First-principles data

InB4NSb4 in R3m
functional: r2SCAN
DOS within ~0.2 eV of E_F: 0.058 states/eV per atom

intermetallic TaVMn4Ga2 in I4/mmm, tetragonal
functional: PBEsol
remark: doubtful
DOS within ~0.2 eV of E_F: 0.602 states/eV per atom
spin polarization near E_F: -65.56 %
highest spin moment of any atom: 1.367 μ_B

CaScS2 (calcium scandium sulfide) in R-3m, rhombohedral
functional: LDA
calculated band gap: 0.00 eV

AgCuSi in F-43m
functional: LDA
lowest ω_opt(Γ) (< 0 if imaginary): 141.3 1/cm

Cu3Sb in I4/mmm
functional: r2SCAN
DOS within ~0.2 eV of E_F: 0.350 states/eV per atom
mean carrier speed at the Fermi energy: 8.898 10⁵ m/s
Drude plasma energy ħω_p averaged over directions: 7.745 eV
ħω_p,ab: 7.742 eV
ħω_p,c: 7.751 eV
ρ × λ (directional average): 8.170 10⁻¹⁶ Ω m²

ZrTaC (zirconium tantalum carbide) in P2_1/m, monoclinic
functional: vdW-DF2
atomic volume: 16.2 Å^3/atom

Hf4CO3 in P4/mmm, tetragonal
functional: MACE-MPA-0 (machine-learned potential)
remark: without LO-TO splitting
highest phonon wavenumber at q = 0 (without LO–TO splitting): 447 1/cm

In4As3Sb in R3m, rhombohedral
functional: N12
lowest ω_opt(Γ) (< 0 if imaginary): 32.01 1/cm